Q: What does transition-state theory on rev-vdW-DF2//r2SCAN+rVV10 give for the reaction O-[C4H12NSi]* + HfCp(OMe)3 → O-Hf(C5H5)(OMe)2* + [C4H12NSi]OMe (HfCp(OMe)3 = (cyclopentadienyl)trimethoxohafnium) at a full inhibitor layer of bis(dimethylamino)dimethylsilane (bound by SiMe2(NMe2)2 + H* → SiC4H12N* + C2H7N; 2.1 per nm²), less one molecule per cell, on a-SiO2 slab with 4.1 surface OH per nm² (A = 1.45 nm², P = 10 Pa) (remark: not checked against measurements; from a constrained structure, not a true saddle; one patch of a glass that a learned potential made; the reference layer relaxed to a lower form; the slab has a lower form; with estimated vibrations)?
A: The log10 of the first-order rate constant for reaction of the adsorbed species, in s⁻¹, at 250 °C is -6.5.